Task: estimate the r2SCAN meta-GGA result for B incorporated on the Ga sublattice neighboring As incorporated on the N sublattice in GaN (charge +1, Cs symmetry).
Answer: average distance between the defect B atom and 3 neighboring N atoms 1.577 angstrom and net spin magnetic moment 1 μB

Q: What does ωB97M-V//r2SCAN+rVV10 give for the reaction Mg* + F* + Zn(C2H5)2(g) → Mg(C2H5)* + ZnF(C2H5)(g) at a top Mg atom (originally bonded to 5 F) on MgF₂ (110) (1.58 nm² cell) (remark: not checked against measurements)?
A: The reaction energy of the ligand's uptake is 2.31 eV.

Q: What does PBEsol at r2SCAN's lattice give for N incorporated on the O sublattice neighboring Mg incorporated on the Al sublattice in rhombohedral AlLaO₃ (charge +4, C1 symmetry, local vibrational mode: the 2nd highest of 4 found about its light atoms, mainly a stretch of O-N) (remark: its lab check passed, but had no case like this)?
A: The vibrational frequency in the harmonic approximation is 1088 cm-1.

Q: What does harmonic transition-state theory on RPBE//rev-vdW-DF2 give for the reaction Si3H8* → SiH3SiHSiH3* + H* on Si-terminated C54-TiSi2(111) precovered with 3.7 N(CH3)2 per nm² (1.36 nm² cell) (remark: the layer rearranges into a higher form than its reference, and a lower one may exist; any barrier to entering the layer is left out)?
A: The log10 of the reactive sticking probability at 300 °C, assuming no blocking by the layer is -21.5.

Task: estimate the PBEsol on rescaled r2SCAN geometries result for a free-standing 1.7 nm diameter [100] nanowire of TaP (I41md) (48 atoms per repeat, as Ta24P24) (remark: not checked against measurements).
Answer: formation energy per atom relative to the parent bulk crystal at 0 K 0.603 eV atom⁻¹ and excess energy per unit nominal surface area at 0 K 2.64 J/m²

Q: What does LAK on r2SCAN geometries give for a Zn atom (bonded to 4 O; 3.74 Å from the defect) at interstitial H (charge -1; as a hydroxyl; nearest metals Ga at 2.3 Å, Zn at 2.5 Å, In at 2.6 Å, In at 2.8 Å and Zn at 2.8 Å) in amorphous indium gallium zinc oxide with an atomic ratio of In:Ga:Zn = 3:1:2 (remark: such values missed their lab check; a learned potential made the glass; it may ionize in a larger cell; metals trap two of the electrons, and in HSE06 such forms are almost never as stable as charge +1; the sign means little, as η is near 1)?
A: The ⁶⁷Zn NQCC (C_Q) is 22.6 MHz.

Q: What does PBEsol on r2SCAN+rVV10 geometries give for a freestanding HfO₂ membrane with (111) faces and 6 cation layers, derived from the polar oIII polymorph (Pca2_1) (polar axis c, with 1 × (OH⁻ added on the positive face and H⁺ added on the negative face), doped with 2 Y for Hf and 1 O vacancy per 45 Å² cell, dopants in the outermost cation layer at the polarization's positive face) (remark: not checked against measurements; includes a lasting rearrangement of the host; sensitive to the arrangement of H)?
A: The Δ[E_vac(+P face) − E_vac(−P face)] on doping is -0.91 eV.

Task: estimate the HSE06 on r2SCAN geometries result for an H on metal at an O vacancy holding one H (charge +1) in amorphous In-Ga-Zn oxide (In:Ga:Zn = 5:1:6) (remark: such values missed their lab check, which had only other elements; a learned potential made the glass; some sites include a lasting rearrangement of the glass).
Answer: mean abs(C_Q) of ²H over 6 sites coordinated by 1 In and 1 Zn 0.049 MHz

Task: estimate the r2SCAN+rVV10 result for the band of the rock of CH3 bonded to N (mixed with the antisymmetric N-C stretch of CH3 bonded to N; the 4th highest in wavenumber of 4 such; one mode per cell) at the reacting site after the step N-H* + SiMe2(NMe2)2 → N-SiMe2(NMe2)* + HNMe2 on β-Si₃N₄(0001) functionalized with NH₂ at 6.0/nm² and NH at 6.0/nm² (1.5 nm² cell) (remark: not checked against measurements; the product may have lower forms).
Answer: I_IR per cell (E ⊥ surface) 0.3 km/mol

Task: estimate the r2SCAN+rVV10 result for a loss peak (mostly the symmetric N-H stretch of NH2 bonded to Si) in the infrared difference spectrum (after less before, reacting groups only, field normal to the surface, 20 cm-1 line width) of the step N-H* + Hf(NEtMe)4 → N-Hf(NEtMe)3* + HNEtMe on (2×1)-reconstructed Si(100) surface with each dimer capped by one NH₂ and one H and all NH₂ on the same side of the row (1.2 nm² cell) (remark: not checked against measurements; the product may have lower forms).
Answer: IR intensity loss per cell (equivalent single line of the same peak height) 6.9 km/mol

Q: What does HSE06 on r2SCAN geometries give for an O atom (bonded to 2 In and 1 Zn; 3.06 Å from the defect) at an O vacancy holding one H (charge -1; as H on metal; the missing O was bonded to 1 In and 2 Zn; nearest metals Zn at 1.2 Å, In at 1.8 Å, Zn at 2.0 Å, Zn at 3.2 Å and Zn at 3.3 Å) in amorphous indium gallium zinc oxide with an atomic ratio of In:Ga:Zn = 2:1:3 (remark: such values missed their lab check; a learned potential made the glass; it may ionize in a larger cell; metals trap two of the electrons, and in HSE06 such forms are almost never as stable as charge +1)?
A: The ¹⁷O quadrupolar coupling constant C_Q is 5.40 MHz.

Q: What does DD-RSH-CAM give for P incorporated on the Be sublattice in wurtzite BeO (remark: an unsure finite-size correction; the host's gap may be too wide)?
A: The (3-/5-) transition level above the valence band is 10.09 eV and the (3-/5-) transition level below the conduction band is 1.57 eV.